{"compound": "monoclinic tantalum trisulphide", "method": "r²SCAN+rVV10", "interband imaginary permittivity ε″ at 3 eV": 7.1, "interband imaginary permittivity ε″ at 5 eV": 11}
{"compound": "NbPN3", "space_group": "Amm2", "method": "DFT-r2SCAN", "interband imaginary permittivity ε″ at 3 eV": 2.3, "interband imaginary permittivity ε″ at 5 eV": 5.4}